First-principles data

r2SCAN meta-GGA run on baddeleyite (zirconium dioxide), pair made of a N-on-O substitution and a Ge-on-Zr substitution, charge +3, at a 3-fold site of O, C1 symmetry, local vibrational mode: the only one finished: proportion of the vibrational mode's kinetic energy localised on the nitrogen of the defect = 0.55, fractional contribution to the kinetic energy of the mode from one oxygen atom located 1.40 Å from the defect nitrogen = 0.31, fractional contribution to the kinetic energy of the mode from one oxygen atom located 1.44 Å from the defect nitrogen = 0.12
HSE06 ΔSCF on r2SCAN geometries run on 4H-SiC (space group P63mc), P on Si's site next to a vacancy of Si, 4H polytype, charge -3, on the Si site with 4 C at 1.88 to 1.89 Å and the Si site with 4 C at 1.89 to 1.90 Å, atom: C with 1 P at 1.69 Å and 2 Si at 1.81 Å, 1.7 Å from the defect (remark: such values missed their lab check) finished: carbon 1s core-electron binding energy minus its value at the same site in the defect-free lattice = -2.14 eV, C 1s core-level binding energy shift relative to the average over C sites in the perfect crystal = -2.17 eV
harmonic transition-state theory on r2SCAN+rVV10//rev-vdW-DF2 run on surface reaction BN(ads) → B(ads) + N(ads) on Mo(110) (remark: the same calculation in rev-vdW-DF2 missed its lab check on barriers) finished: decadic logarithm of the forward rate coefficient in s⁻¹ at 200 °C = -1.2, decadic logarithm of the forward rate coefficient in s⁻¹ at 300 °C = 1.3, decadic logarithm of the forward rate coefficient in s⁻¹ at 400 °C = 3.1, log10 of the reverse reaction rate per site in s⁻¹ at unit coverages and 300 °C = 4.3
harmonic transition-state theory on RPBE//rev-vdW-DF2 run on reaction cyclo[CCCHCHCH]* → CCHCHCHC* on Ru/Si-terminated CsCl-type RuSi(110) finished: decadic logarithm of the forward rate coefficient in s⁻¹ at 200 °C = 3.6, decadic logarithm of the forward rate coefficient in s⁻¹ at 300 °C = 5.3, decadic logarithm of the forward rate coefficient in s⁻¹ at 400 °C = 6.5, log10 of the reverse rate constant in s⁻¹ at 300 °C = 8.1
r2SCAN+rVV10 run on Ge(111) surface with each topmost Ge atom bonded to one H atom, etch step (*Ge)SiHF2 + H2O(g) → *GeH + SiHF2(OH)(g) (H2O breaking the last Si-Ge back bond), 1.25 nm² cell (remark: not checked against measurements) finished: reactant adsorption energy (negative if bound) = -0.28 eV, net energy change from isolated reactants to isolated products = -0.90 eV, relative energy of the adsorbed product state (separated reactants = 0) = -1.08 eV, desorption energy of the gas-phase product = 0.18 eV
RPBE//rev-vdW-DF2 run on reaction Al(acac)Cl* → Al(acac)* + Cl* on Al-terminated θ-CuAl2(001), acac: acetylacetonate (remark: this method puts whole depositions too far uphill; the surface itself rearranges) finished: energy change of the surface reaction, each species adsorbed on its own = 0.84 eV
ωB97M-V//ωB97X-D3(BJ) run on gas-phase dissociation GaMe2(CH2SiMe3)⁺ → GaMe2⁺ + CH2SiMe3 (remark: not checked against measurements) finished: energy change on dissociation at 0 K = 1.05 eV
LAK ΔSCF on r2SCAN geometries run on TiN(001)/a-HfO2/TiN(001) (+5.2 O/nm²), Ti atom (bonded to 2 O at 1.85 to 2.20 Å and 4 N at 2.07 to 2.15 Å; bonded to the added O; in the electrode's outer plane) at O on N's site (in the electrode's outer plane) in a stack (remark: atoms' shifts narrowly missed their lab check; one small model of the interface; the stack has a lower, rebuilt form) finished: Ti 2p binding energy shift with respect to the same atom without the defect = 0.02 eV
r2SCAN+rVV10 run on polar orthorhombic (Pca21) ZrO2 with Sn on 12.5% of the cation sites, stress-free, one quasi-random Zr28Sn4O64 cell finished: V/N_cation = 33.94 Å3, mean polar shift of the anions from ideal fluorite positions = 0.265 Å
DFT (PBEsol) run on diffusion of the Co vacancy along the coincidence interface of Si-terminated CoSi2(111) with Ti(0001), matched at 7:12 surface cells, rotated by 10.9°, Ti strained by -2.2% and -2.2% (remark: the same calculation in r2SCAN missed its lab check; an idealized interface; may depend on the cell's width; metastable, as the host can rebuild around the defect; not relaxed in its magnetic state; the interface was relaxed in a higher electronic state) finished: segregation energy relative to the same defect in bulk CoSi2 (negative = favourable) = -0.31 eV
r2SCAN+rVV10//rev-vdW-DF2 run on CH2C(NH2)NH2 adsorbed on the Ni/Si termination of NiSi(111) (remark: the same calculation in rev-vdW-DF2 missed its lab check on binding energies) finished: free energy of adsorption with harmonic vibrational contributions at 200 °C and 10 Pa = -1.16 eV, free energy of adsorption with harmonic vibrational contributions at 300 °C and 10 Pa = -0.88 eV, free energy of adsorption with harmonic vibrational contributions at 400 °C and 10 Pa = -0.59 eV
ωB97M-V//ωB97X-D3(BJ) run on gas-phase ligand exchange Rh(acac)(cod) + SiH2Cl2 → Rh(cod)Cl + SiH2ClOC(CH3)(CHC(CH3)(O)), acac: acetylacetonate, cod: 1,5-cyclooctadiene finished: κ_Eck at 100 °C for the highest-lying TS = 1, κ_Eck at 200 °C for the highest-lying TS = 1, κ_Eck at 300 °C for the highest-lying TS = 1, κ_Eck at 400 °C for the highest-lying TS = 1